DFT results

[vdW-DF3-opt1] Cd3Sn2PbAs3Sb3 (Cm) (remark: doubtful: it includes the strain energy of another functional's geometry): CdSnAsSb–CdPbAsSb mixing energy (R3m endmembers as reference) = -0.647 meV per atom